Simulation summary

- MnFe<sub>3</sub> (111) surface (Pm-3m, No. 221): r2SCAN meta-GGA work function 4.76 eV
- Fe<sub>4</sub>CoPt<sub>2</sub>Ga (113) surface (P4/mmm, No. 123): r2SCAN meta-GGA work function 4.60 eV
- Ca<sub>6</sub>Mg<sub>3</sub>Al (113) surface (P2<sub>1</sub>/m, No. 11): r2SCAN meta-GGA work function 3.20 eV
- MnFeSi (101) surface (Pnma, No. 62): r2SCAN meta-GGA work function 4.29 eV
- MgVMo3N6 (P6322), (11-22) surface: DFT (PBEsol) work function 4.44 eV
- La<sub>2</sub>CoN<sub>2</sub> (211) surface (I4/mmm, No. 139): r2SCAN meta-GGA work function 2.17 eV
- V<sub>3</sub>CP (001) surface (Pnma, No. 62): r2SCAN meta-GGA work function 4.00 eV
- Cr<sub>3</sub>BC (130) surface (Cmcm, No. 63): r2SCAN meta-GGA work function 4.98 eV
- Fe<sub>2</sub>Rh<sub>2</sub>H (010) surface (Cmce, No. 64): r2SCAN meta-GGA work function 4.72 eV
- tetragonal diiron boride (101) surface: r2SCAN meta-GGA work function 4.13 eV [observed: Fe2B (I4/mcm): work function 3.3 eV]
- LuScVFe<sub>3</sub> (100) surface (P2<sub>1</sub>3, No. 198): r2SCAN meta-GGA work function 3.49 eV
- BaB<sub>3</sub>C<sub>2</sub>N (001) surface (C2/c, No. 15): r2SCAN meta-GGA work function 1.96 eV